First-principles data

Q: What does rev-vdW-DF2 give for O₃ adsorbed on (111)-oriented iridium after prior adsorption of 1.9 C₅H₅ groups per nm² (1.61 nm² cell) (remark: includes a transfer of charge that depends on the cell, and is probably overstated; an adsorbed state may be short-lived; only a state on top of the layer, and a chemisorbed one may have been missed; it may split as it lands; the layer has a lower arrangement that the search missed)?
A: The longest O-O bond length within the adsorbate is 1.34 Å.